AuAg$_4$Al(100) (No. 65), 7.8 Å film by HSE03 → mean density of states in a window of roughly ±0.2 eV centred on E$_F$ 0.324 states/eV per atom
BeZn$_2$Se$_2$Te (No. 156), neutral Zn$_\text{Te}$ center, 24-atom cell by WC → theoretical largest gap near E$_F$ 1.166 eV, theoretical E$_{gap}$ (HOMO-LUMO) 0.177 eV
SrIrNiZn, (11-20)-oriented slab, about 8 Å thick, with Pt for the outermost Ir by GGA-PBEsol → vacuum work function 3.82 eV
Hf$_5$S$_2$Se$_6$Te$_2$ (No. 156), neutral O$_\text{i}$ center, 45-atom cell, from the pure elements by rVV10 → formation enthalpy -2.40 eV